| formula | space group | case | functional | remark | result |
|---|---|---|---|---|---|
| 4H-SiC | P63mc | P on C's site next to interstitial H, on the quasi-cubic site of C, net spin 0 μB at charge +2 and 1 μB at charge +1, in a metastable form at charge +1 | HSE06 | one charge is never the lowest (negative U); it has rearranged away from the named sites; the pair isn't bound at some charges; such energies were too low in their lab check | vertical photoionization energy (electron release from charge +1) 0.89 eV; vertical emission energy if radiative (hole capture at charge +1) 2.25 eV |
| anatase titanium dioxide | - | point defect Al_Ti, total magnetic moment 2 μB for q = +1 and 1 μB for q = 0 | r²SCAN | the same atoms are lower as another defect; one charge would lose its carrier to a band; the host also self-traps holes; such energies were too low in their lab check | vertical photoionization energy (hole release from charge +1) 0.86 eV |
| A-lanthana | - | point defect Ti_La, total magnetic moment 0 μB for q = -1 and 1 μB for q = -2 | DD-r2SCAN | the spin is unsure; a lower electronic state was found; such values missed their lab check | vertical photoionization energy (electron release from charge -2) 1.80 eV |
| α-aluminum oxide | R-3c, no. 167 | (v_O–F_O) defect complex, total magnetic moment 0 μB for q = -1 and 1 μB for q = -2 | r²SCAN | a lower electronic state was found; the same atoms are lower as another defect; such energies were too low in their lab check | vertical photoionization energy (electron release from charge -2) 1.44 eV; vertical emission energy if radiative (hole capture at charge -2) 5.71 eV |
| cubic yttria | - | point defect Al_Y, yttrium site having 6 oxygen neighbours, mean distance 2.28 Å, excess of spin-up over spin-down worth 2 μB at charge +2 and 1 μB at charge +1 | r²SCAN | one charge would lose its carrier to a band; the host also self-traps holes; such energies were too low in their lab check | vertical photoionization energy (hole release from charge +2) 0.69 eV |
| monoclinic hafnia | P2_1/c, no. 14 | (Zr_Hf–La_Hf) defect complex, total magnetic moment 1 μB for q = 0 and 0 μB for q = -1 | DD-r2SCAN | the host also self-traps holes; such values missed their lab check | vertical photoionization energy (hole release from charge 0) 2.83 eV |
| monoclinic zirconium dioxide | P2_1/c, no. 14 | point defect O_i, total magnetic moment 0 μB for q = +2 and 1 μB for q = +1 | HISS | a lower electronic state was found; one charge is never the lowest (negative U); the host also self-traps holes; such values missed their lab check | vertical photoionization energy (hole release from charge +2) 5.93 eV |
| bixbyite indium(III) oxide | Ia-3, no. 206 | point defect Zn_In, In site in a shell of 6 O, mean radius 2.19 Å, charge states 0 and -1 with net moments of 1 μB and 0 μB respectively, the 0 state being metastable | r²SCAN | the same atoms are lower as another defect; the host also self-traps holes; such energies were too low in their lab check | vertical photoionization energy (hole release from charge 0) 1.03 eV |
| MgO (magnesium oxide) | - | point defect Sn_Mg, total magnetic moment 0 μB for q = +2 and 1 μB for q = +1 | HSE06 | one charge is never the lowest (negative U); such energies were too low in their lab check | vertical photoionization energy (electron release from charge +1) 3.56 eV; vertical emission energy if radiative (hole capture at charge +1) 2.98 eV |
| α-quartz silica | - | (Zr_Si–Zr_Si) defect complex, overall spin moment 0 μB when the defect charge is 0, 1 μB when it is -1, metastable arrangement when it is 0 | r²SCAN | the same atoms are lower as another defect; the pair isn't bound at some charges; such energies were too low in their lab check | vertical photoionization energy (electron release from charge -1) 2.45 eV; vertical emission energy if radiative (hole capture at charge -1) 4.16 eV |